Crystal, Space group, Case, Functional, Result
Ru3PtNi3Ge4, No. 156, -1.5% equibiaxial strain in (0001), DFT (PBEsol), a-axis lattice constant 3.949 Å; lattice parameter c 11.03 Å; crystal density 10.75 g/cm3; mean distance to the closest neighbouring atom 2.401 Å; minimum first-shell coordination distance d_min of Ge 2.282 Å; first-shell Ge bond distance (max.) 2.807 Å
In4Ga2PAs5, P3m1, at 4.5 GPa, DFT (PBEsol), a-axis lattice constant 4.090 Å; lattice parameter c 20.11 Å; crystal density 5.724 g/cm3; mean distance to the closest neighbouring atom 2.474 Å; minimum first-shell coordination distance d_min of Ga 2.314 Å; first-shell Ga bond distance (max.) 2.469 Å
SnSi4C5, I-4m2, -, DFT (PBEsol), a-axis lattice constant 3.169 Å; lattice parameter c 22.55 Å; crystal density 4.270 g/cm3; mean distance to the closest neighbouring atom 1.922 Å; minimum first-shell coordination distance d_min of Si 1.889 Å; first-shell Si bond distance (max.) 1.911 Å
IrCuAl6, No. 187, at a pressure of 1.5 GPa, DFT (PBE), a-axis lattice constant 4.322 Å; lattice parameter c 7.632 Å; crystal density 5.616 g/cm3; mean distance to the closest neighbouring atom 2.497 Å; minimum first-shell coordination distance d_min of Ir 2.496 Å; first-shell Ir bond distance (max.) 2.828 Å